compound	symmetry	functional	high-frequency dielectric constant ε∞ (r2SCAN)	experiment
cubic perovskite rubidium magnesium chloride	-	r2SCAN meta-GGA	2.73	-
potassium dihydrogen vanadate	Fdd2	r2SCAN meta-GGA	2.57	-
LiVO2(OH)2	Fdd2	r2SCAN meta-GGA	3.14	-
HfSnO4	Cmmm	r2SCAN meta-GGA	4.18	-
SrYScO4	P4122	r2SCAN meta-GGA	3.66	-
sodium molybdate	Cmcm	r2SCAN meta-GGA	2.66	-
Rb3WO4F	I4/mcm	r2SCAN meta-GGA	2.49	-
rhombohedral KIO3	R3m	r2SCAN meta-GGA	3.39	-
Mg2RhTaO6	R3	r2SCAN meta-GGA	4.73	-
rock-salt ZnS	Fm-3m	r2SCAN meta-GGA	8.61	ZnS (phase not stated): electronic permittivity 5.14 (298 K)
beta-lead monoxide	-	r2SCAN meta-GGA	6.33	-
K2SrBr4	I-42d	r2SCAN meta-GGA	2.92	-
RbVO3	Pbcm	r2SCAN meta-GGA	3.08	-
Sc4O4SeS	P2/m	r2SCAN meta-GGA	6.14	-